{"formula": "MnFe5", "sg": "No. 164", "xc": "PET-OMat-S (machine-learned potential)", "G_VRH [GPa]": 82.45, "modulus of elasticity (Hill average) [GPa]": 208.1, "elastic stiffness constant C11 [GPa]": 272.6, "elastic stiffness constant C12 [GPa]": 92.19, "elastic stiffness constant C13 [GPa]": 73.52, "elastic stiffness constant C33 [GPa]": 288.1}
{"formula": "Al4AsPS3", "sg": "No. 187", "xc": "PET-OMAD-S (machine-learned potential)", "G_VRH [GPa]": 17.55, "modulus of elasticity (Hill average) [GPa]": 49.10, "elastic stiffness constant C11 [GPa]": 157.0, "elastic stiffness constant C12 [GPa]": 79.71, "elastic stiffness constant C13 [GPa]": 32.20, "elastic stiffness constant C33 [GPa]": 136.8}